Computed values

ZnPd6Sr2Si (space group No. 12) by r2SCAN meta-GGA → unscreened free-carrier plasma energy ħω_p 3.47 eV, minimum Drude plasma frequency over polarization directions 2.98 eV, lowest plasmon frequency 9.37 eV, solar-weighted absorptance of an optically thick sample 46 %, T_vis of a 10 nm film 27 %, energy width ΔE of the hyperbolic window 0.00 eV
Zr2Co3Cu4 (space group Fmmm) by r2SCAN meta-GGA → volume per atom 13.4 Å³ per atom
triclinic RuP4 by HSE06 hybrid DFT → calculated energy gap 1.92 eV; vs experimental value: band gap = 0.64 eV (h, triclinic, powder, 400 to 550 K, thermal gap, twice the resistivity activation energy, resistivity vs temperature)
BiAgRbCs (space group No. 11) by r2SCAN + spin-orbit coupling → spin splitting of the valence band 0.00 meV, valence-band spin-splitting constant 0.00 eV Å, conduction-electron spin splitting 0.00 meV, spin-splitting strength α in the conduction band 0.00 eV Å
GaAu5Ba2 (space group No. 107) by r2SCAN meta-GGA → magnitude of the Ga quadrupole coupling constant 10.9 MHz, highest Ga NQR frequency 5.45 MHz
LaZrAl4 (space group F-43m) by r2SCAN meta-GGA (remark: metallic, and in good metals electrons carry most of the heat) → B/G 1.51, longitudinal wave speed cL 6.02 km s⁻¹, transverse elastic wave velocity vt 3.57 km s⁻¹, mean acoustic wave velocity 3.96 km s⁻¹, characteristic Debye temperature Θ 433 K, κL,min 0.99 W/(m K)
Rh2V5Nb (space group No. 115) by r2SCAN meta-GGA → stiffness coefficient c11 429 GPa, stiffness coefficient c12 127 GPa, stiffness coefficient c13 130 GPa, stiffness coefficient c33 416 GPa, stiffness coefficient c44 87.0 GPa, stiffness coefficient c66 88.0 GPa
KMnSnCl5 (space group C2/c) by r2SCAN+U+rVV10 → maximum integrated spin magnetization within an atomic sphere 4.33 μB
CuK3P2S7 (space group No. 14) by r2SCAN+rVV10 → P–S nearest-neighbor distance 1.99 Å, Cu–S nearest-neighbor distance 2.19 Å, K–S nearest-neighbor distance 3.12 Å
La2RhAgZn (space group P21/m) by r2SCAN meta-GGA → Rh–Zn nearest-neighbor distance 2.55 Å, Ag–Zn nearest-neighbor distance 2.69 Å, La–Rh nearest-neighbor distance 2.85 Å
Ce3Si2S8Br (space group No. 15) by r2SCAN meta-GGA → Si–S nearest-neighbor distance 2.11 Å, Ce–S nearest-neighbor distance 2.91 Å, Ce–Br nearest-neighbor distance 3.08 Å
MnIn2HfO6 (space group R3) by r2SCAN+U shifted to the HSE06 gap → RI at 589 nm (polarization ⊥ c) 2.09, refractive index n in the crystallographic c direction at λ = 589 nm 2.02
In5Cu3La2 (space group No. 72) by r2SCAN meta-GGA → mean Bader charge on lanthanum atoms 1.48 e, mean Bader charge on copper atoms -0.54 e, mean Bader charge on indium atoms -0.27 e
La3AsPO (space group P21/m) by r2SCAN+rVV10 → stiffness coefficient c11 103 GPa, stiffness coefficient c12 55.3 GPa, stiffness coefficient c13 30.8 GPa, stiffness coefficient c22 134 GPa, stiffness coefficient c23 22.1 GPa, stiffness coefficient c33 110 GPa
Zn8Fe4Hf (space group No. 139) by r2SCAN meta-GGA → maximum integrated spin magnetization within an atomic sphere 2.65 μB, average spin splitting within 1 eV below the valence band maximum 0.116 eV, mean spin splitting ⟨ΔEs⟩ of the empty bands (lowest 1 eV) 0.094 eV, energy of the lowest competing magnetic order relative to the lowest altermagnetic order 4.1 meV per magnetic atom
GaCuPtMg3Y3 (space group No. 174) by r2SCAN meta-GGA → D(EF) with spin-orbit interaction 0.71 per eV per atom
MnZrAs (space group No. 62) by r2SCAN meta-GGA → mean Zr Bader volume 14.9 Å³, mean Mn Bader volume 13.5 Å³, mean As Bader volume 21.3 Å³
Zr3Hf3GeSb2 (space group No. 189) by r2SCAN meta-GGA → small-sphere absorption in water over the 400–700 nm range 18 μm²/μm³, small-sphere absorption in water over the 700–1350 nm range 3.6 μm²/μm³
La2MnPd3As4 (space group P-4m2) by r2SCAN meta-GGA → 4d orbital population per Pd atom (occupied states) 9.2, occupied Pd 4d band center relative to the Fermi level -3.71 eV, 4s orbital population per As atom (occupied states) 1.6, occupied As 4s band center relative to the Fermi level -11.58 eV, 4p orbital population per As atom (occupied states) 3.7, occupied As 4p band center relative to the Fermi level -3.84 eV
Zr2AuB2 (space group Cmmm) by r2SCAN meta-GGA → 4d orbital population per Zr atom (occupied states) 3.0, occupied Zr 4d band center relative to the Fermi level -2.59 eV, 5d orbital population per Au atom (occupied states) 9.5, occupied Au 5d band center relative to the Fermi level -4.97 eV, 2p orbital population per B atom (occupied states) 2.6, occupied B 2p band center relative to the Fermi level -3.84 eV
GaZn3Sr2 (space group No. 8) by r2SCAN meta-GGA → formation enthalpy -0.34 eV atom⁻¹
Mg2Li2NaSbO6 (space group No. 12) by r2SCAN meta-GGA → volume per atom 10.1 Å³ per atom
Cu4Sb (space group No. 87) by r2SCAN meta-GGA → volume per atom 13.8 Å³ per atom
CuAg2SrCl6 (space group No. 1) by r2SCAN+rVV10 → [1−1−1]-direction electron mass 7.9 m_e
Mo4Y3LaO14 (space group No. 2) by r2SCAN+U → La-site Vzz -12.6 ×10²¹ V/m², electric field gradient asymmetry η at the lanthanum nucleus 0.52, magnitude of the La quadrupole coupling constant 62.7 MHz, highest La NQR frequency 13.1 MHz
In4SnSe7 (space group Pmn21) by r2SCAN+rVV10 → volume per atom 30.6 Å³ per atom
UBa2Cs2Se6 (space group No. 12) by r2SCAN+rVV10 → convex hull distance ΔE_hull 72 meV atom⁻¹, cohesion energy 4.27 eV atom⁻¹, mass per unit volume 4.75 g/cm3, formation energy with SOC -1.722 eV atom⁻¹
Pt9Ca3B2As (space group No. 164) by r2SCAN meta-GGA → plasma frequency ωp 3.50 eV, root mean square (RMS) electron velocity on the Fermi surface 5.62 ×10⁵ m/s, λ × ρ0 24.1 ×10⁻¹⁶ Ω m², minimum unscreened plasma frequency 3.42 eV, largest principal plasma frequency 3.54 eV, electrical resistivity times electron mean free path (ρ·λ) for transport along the best axis 23.5 ×10⁻¹⁶ Ω m²
SnIn2Rh3Y3 (space group No. 38) by r2SCAN meta-GGA → spectral reflectance R(λ) at 450 nm 52 %, spectral reflectance R(λ) at 550 nm 48 %, spectral reflectance R(λ) at 633 nm 43 %, spectral reflectance R(λ) at 650 nm 44 %
Ni8Si (space group No. 139) by r2SCAN meta-GGA → magnetisation μ0M 0.48 T, spin polarization at the Fermi level -46 %
SrPH (space group P21/m) by HSE06 hybrid DFT → calculated energy gap 1.47 eV
AuAg4O4 (space group No. 87) by r2SCAN meta-GGA → Ag 4d PDOS at EF (states/eV/Ag atom) 0.40, Au 5d PDOS at EF (states/eV/Au atom) 0.17, O 2p PDOS at EF (states/eV/O atom) 0.48